Q: What does LAK give for AsGa8P3Sb4 (C2)?
A: The harmonic mean of the directional hole effective masses is 0.180 m0.

Q: What does DFT-HSE06 give for LaN2OTa (Fmmm) (remark: doubtful)?
A: The harmonic mean of the directional hole effective masses is 2.508 m0.

Q: What does LDA (VWN) give for AgCsO2 (Pmmm) (remark: doubtful)?
A: The harmonic mean of the directional hole effective masses is 1.919 m0.

Task: estimate the r2SCAN+rVV10 result for monosilane (I-43m) (under biaxial strain of -1.6% in the (111) plane) (remark: doubtful).
Answer: harmonic mean of the directional hole effective masses 1.237 m0

Q: What does DFT (LDA) give for C5H3Cl2HgI2As (C2/c)?
A: The harmonic mean of the directional hole effective masses is 0.661 m0.

Q: What does DFT-r2SCAN give for O5TiW (Pmc21) (+1.5% uniaxial strain parallel to [100]) (remark: doubtful)?
A: The harmonic mean of the directional hole effective masses is 5.056 m0.

Task: estimate the DFT-PBEsol result for Cd4MgS3Se2 (R3m).
Answer: harmonic mean of the directional hole effective masses 0.290 m0

Task: estimate the rVV10 result for C6H4Br2O2S (Pc) (remark: doubtful).
Answer: harmonic mean of the directional hole effective masses 3.599 m0

Q: What does DFT-PBEsol give for LiNaTe2Zn (P3m1) (under biaxial strain of +3% in the (0001) plane)?
A: The harmonic mean of the directional hole effective masses is 0.346 m0, the E(ε) − E(0) is 8.742 meV atom⁻¹ and the avg. in-plane stress (+ = tension) is 1.835 GPa.

Q: What does DFT (LDA) give for C2Cl4N3P (Cmcm) (-3% uniaxial strain along [001], other dimensions held) (remark: doubtful)?
A: The harmonic mean of the directional hole effective masses is 2.207 m0.

Task: estimate the rVV10 result for Br12NiTa2 (P-1) (remark: doubtful).
Answer: harmonic mean of the directional hole effective masses 1.248 m0

Q: What does BLYP give for GeMg6O8 (Fm-3m) (under biaxial strain of -0.8% in the (001) plane) (remark: doubtful)?
A: The harmonic mean of the directional hole effective masses is 1.594 m0.

Q: What does DFT-r2SCAN give for Mg6TiO8 (Fm-3m) (+1% uniaxial strain along [001])?
A: The harmonic mean of the directional hole effective masses is 1.956 m0, the E(ε) − E(0) is 0.644 meV atom⁻¹ and the uniaxial stress σ (positive in tension) is 2.040 GPa.

Q: What does DFT-PBEsol give for Ge2S3Te (C2) (-1% uniaxial strain parallel to [010]) (remark: doubtful)?
A: The harmonic mean of the directional hole effective masses is 0.842 m0.

Task: estimate the MS2 result for an isolated sheet of BiSbTe3.
Answer: harmonic mean of the directional hole effective masses 0.456 m0

Q: What does WC give for CdPb4Se2Te3 (R3m)?
A: The harmonic mean of the directional hole effective masses is 0.251 m0.

Task: estimate the DFT-r2SCAN result for CdPb4Se5 (I4/mmm) (+2% biaxial strain in the (110) plane, other dimensions held).
Answer: harmonic mean of the directional hole effective masses 0.237 m0, E(ε) − E(0) 7.922 meV atom⁻¹ and avg. in-plane stress (+ = tension) 2.016 GPa

Q: What does DFT-PBEsol give for Mg2Zn2SSe3 (R3m) (on the lattice of Cd2Zn2SSe3)?
A: The harmonic mean of the directional hole effective masses is 0.379 m0.

Task: estimate the SCAN result for Cs2Te3 (Cmc21) (-2% uniaxial strain parallel to [100]).
Answer: harmonic mean of the directional hole effective masses 1.175 m0

Task: estimate the r2SCAN+D3(BJ) result for Nb2Re2S7Te (Pm).
Answer: harmonic mean of the directional hole effective masses 1.024 m0

Q: What does DFT (LDA) give for CdClI (P21/m) (+3.6% uniaxial strain parallel to [001]) (remark: doubtful)?
A: The harmonic mean of the directional hole effective masses is 0.681 m0.

Task: estimate the TM result for C10H8I2N2Pt (C2/c) (2 GPa) (remark: doubtful).
Answer: harmonic mean of the directional hole effective masses 2.289 m0

Q: What does HISS give for C8H16N2O8S2 (P-1) (-1% uniaxial strain parallel to [001]) (remark: doubtful)?
A: The harmonic mean of the directional hole effective masses is 8.258 m0.

Q: What does DFT-PBEsol give for AuScSe2 (P3m1)?
A: The harmonic mean of the directional hole effective masses is 0.324 m0.

Task: estimate the DFT-PBEsol result for Cs2LaYO4 (P2/m).
Answer: harmonic mean of the directional hole effective masses 1.023 m0 and median ħω of optical transitions 8.488 eV

Q: What does r2SCAN+rVV10 give for CdHgS3SeZn2 (Cm)?
A: The harmonic mean of the directional hole effective masses is 0.315 m0.

Task: estimate the DFT-HSE06 result for Ba4NaO12Ta3 (Im-3m) (+4.5% [110]/[001] shear strain) (remark: doubtful: the result may have an error that comes from the set-up or the analysis).
Answer: harmonic mean of the directional hole effective masses 0.967 m0

Q: What does r2SCAN+D3(BJ) give for BrC3F3N2S3 (P21/m) (remark: doubtful)?
A: The harmonic mean of the directional hole effective masses is 2.541 m0.

Task: estimate the DFT-PBEsol result for AlAs6Be2GaSi2 (P1).
Answer: harmonic mean of the directional hole effective masses 0.248 m0

Task: estimate the mBJ result for BaSc2S4O12 (P-1).
Answer: harmonic mean of the directional hole effective masses 2.474 m0

Task: estimate the DFT-PBEsol result for Mg4ZnS5 (R3m).
Answer: harmonic mean of the directional hole effective masses 0.623 m0, Hill shear modulus 20.09 GPa, VRH Young's modulus 54.35 GPa, C11 95.44 GPa and C12 47.03 GPa

Q: What does DFT (LDA) give for MgCd2HgS4 (I-42m) (+1.6% uniaxial strain along [100])?
A: The harmonic mean of the directional hole effective masses is 0.311 m0, the E(ε) − E(0) is 0.555 meV atom⁻¹ and the uniaxial stress σ (positive in tension) is 0.481 GPa.